Calculated properties

monoclinic ZrO2 in P21/c, Tc on Zr's site, net spin 2 μB at charge +1 and 3 μB at charge 0
functional: HISS
remark: such values missed their lab check
vertical transition energy for radiative electron capture, initial charge state +1: 2.27 eV
vertical optical ionization energy, electron to the conduction band, initial charge state 0: 5.39 eV

β-Si3N4, O_N–Al_Si complex, N site with Si coordination number 3 and average bond distance 1.73 Å, supercell moment 1 μB for charge -1, 0 μB for charge -2
functional: HISS
remark: one charge is never the lowest (negative U); the pair isn't bound at some charges; such values missed their lab check
vertical transition energy for radiative electron capture, initial charge state -1: 0.36 eV
vertical optical ionization energy, electron to the conduction band, initial charge state -2: 3.13 eV
vertical transition energy for radiative hole capture, initial charge state -2: 3.49 eV
vertical photoionization energy for hole emission from charge state -1: 6.26 eV

2H-AlN, point defect Os_Al, total spin moment of 1 μB in the 0 charge state and 2 μB in the -1 charge state
functional: HSE06
remark: such energies were too low in their lab check
vertical transition energy for radiative electron capture, initial charge state 0: 1.05 eV
vertical optical ionization energy, electron to the conduction band, initial charge state -1: 2.46 eV
vertical transition energy for radiative hole capture, initial charge state -1: 3.13 eV
vertical photoionization energy for hole emission from charge state 0: 4.54 eV

monoclinic HfO2 in P21/c, S on O's site next to a vacancy of O, on the O site with 3 Hf neighbours at a mean 2.08 Å and the O site with 3 Hf neighbours at a mean 2.08 Å, net spin 1 μB at charge +1 and 0 μB at charge 0, in a metastable form at charge 0
functional: HSE06
remark: such energies were too low in their lab check
vertical transition energy for radiative electron capture, initial charge state +1: 0.39 eV
vertical optical ionization energy, electron to the conduction band, initial charge state 0: 2.18 eV

hexagonal GaN, V_N–Al_Ga complex, total spin moment of 0 μB in the +3 charge state and 1 μB in the +2 charge state
functional: HISS
remark: one charge is never the lowest (negative U); the pair isn't bound at some charges; such values missed their lab check
vertical transition energy for radiative electron capture, initial charge state +3: 1.92 eV
vertical optical ionization energy, electron to the conduction band, initial charge state +2: 3.99 eV
vertical transition energy for radiative hole capture, initial charge state +2: 0.06 eV
vertical photoionization energy for hole emission from charge state +3: 2.14 eV

zinc-blende GaAs in F-43m, O on As's site next to a vacancy of Ga, net spin 1 μB at charge -1 and 0 μB at charge -2
functional: DD-r²SCAN
remark: such values missed their lab check
vertical transition energy for radiative electron capture, initial charge state -1: 0.60 eV
vertical optical ionization energy, electron to the conduction band, initial charge state -2: 0.96 eV
vertical transition energy for radiative hole capture, initial charge state -2: 0.39 eV
vertical photoionization energy for hole emission from charge state -1: 0.74 eV

4H-SiC, vacancy on the C sublattice neighboring a vanadium dopant on a Si site, hexagonal (h) C site and quasicubic (k) Si site, spin moment 1 μB (q = +2) and 2 μB (q = +1), metastable at q = +1
functional: HISS
remark: such values missed their lab check
vertical transition energy for radiative electron capture, initial charge state +2: 2.80 eV
vertical optical ionization energy, electron to the conduction band, initial charge state +1: 3.64 eV
vertical photoionization energy for hole emission from charge state +2: 0.88 eV

ZrSiO4 in I41/amd, point defect Al_Si, total spin moment of 2 μB in the +1 charge state and 1 μB in the 0 charge state
functional: DD-r²SCAN
remark: the same atoms are lower as another defect; such values missed their lab check
vertical transition energy for radiative electron capture, initial charge state +1: 5.48 eV
vertical photoionization energy for hole emission from charge state +1: 2.20 eV

HfZrO4 in Pc, vacancy of O next to a vacancy of O, on the O site with 2 Hf + 1 Zr neighbours at a mean 2.11 Å and the O site with 2 Hf + 2 Zr neighbours at a mean 2.19 Å, net spin 0 μB at charge +2 and 1 μB at charge +1
functional: HISS
remark: a lower electronic state was found; such values missed their lab check
vertical transition energy for radiative electron capture, initial charge state +2: 0.72 eV
vertical optical ionization energy, electron to the conduction band, initial charge state +1: 3.30 eV

hexagonal La2O3 in P-3m1, point defect Ni_La, total spin moment of 4 μB in the +1 charge state and 3 μB in the 0 charge state
functional: HISS
remark: the same atoms are lower as another defect; the host also self-traps holes; such values missed their lab check
vertical transition energy for radiative hole capture, initial charge state 0: 0.11 eV
vertical photoionization energy for hole emission from charge state +1: 2.50 eV

cubic diamond (C), point defect Pt_C, total magnetic moment 2 μB for q = 0 and 3 μB for q = -1, metastable configuration at q = 0
functional: HISS
remark: such values missed their lab check
vertical transition energy for radiative electron capture, initial charge state 0: 1.74 eV
vertical optical ionization energy, electron to the conduction band, initial charge state -1: 2.18 eV
vertical transition energy for radiative hole capture, initial charge state -1: 3.83 eV
vertical photoionization energy for hole emission from charge state 0: 4.28 eV

bixbyite In2O3, point defect Pd_In, In site with O coordination number 6 and average bond distance 2.18 Å, supercell moment 0 μB for charge +1, 1 μB for charge 0
functional: HISS
remark: the host also self-traps holes; such values missed their lab check
vertical transition energy for radiative hole capture, initial charge state 0: 1.13 eV

diamond cubic Si in Fd-3m, Ge on Si's site next to interstitial Fe, net spin 3 μB at charge +1 and 2 μB at charge 0
functional: HSE06
remark: the pair isn't bound at some charges; such energies were too low in their lab check
vertical transition energy for radiative electron capture, initial charge state +1: 0.26 eV
vertical optical ionization energy, electron to the conduction band, initial charge state 0: 0.47 eV
vertical transition energy for radiative hole capture, initial charge state 0: 0.67 eV
vertical photoionization energy for hole emission from charge state +1: 0.88 eV

anatase TiO2 in I41/amd, Cr on Ti's site, net spin 2 μB at charge 0 and 3 μB at charge -1
functional: r2SCAN
remark: the host also self-traps holes; such energies were too low in their lab check
vertical transition energy for radiative hole capture, initial charge state -1: 0.59 eV
vertical photoionization energy for hole emission from charge state 0: 2.41 eV

tetragonal SrTiO3, point defect Ir_Ti, total spin moment of 2 μB in the +1 charge state and 1 μB in the 0 charge state
functional: HSE06
remark: depends on the cell's size; may include a distortion of the host itself; such energies were too low in their lab check
vertical transition energy for radiative electron capture, initial charge state +1: 0.83 eV
vertical optical ionization energy, electron to the conduction band, initial charge state 0: 2.59 eV
vertical transition energy for radiative hole capture, initial charge state 0: 0.77 eV
vertical photoionization energy for hole emission from charge state +1: 2.53 eV

bixbyite Y2O3, point defect Sb_Y, Y site with O coordination number 6 and average bond distance 2.28 Å, supercell moment 1 μB for charge -1, 0 μB for charge -2
functional: HISS
remark: one charge is never the lowest (negative U); such values missed their lab check
vertical transition energy for radiative electron capture, initial charge state -1: 0.36 eV
vertical optical ionization energy, electron to the conduction band, initial charge state -2: 2.71 eV